Within r²SCAN+rVV10, BaMo3S3 (P63/m) is found to have a formation enthalpy of -1.09 eV per atom.

MgIr2Al (Fm-3m) (spin polarisation off) was studied in r2SCAN meta-GGA, where its formation enthalpy equals -0.77 eV per atom.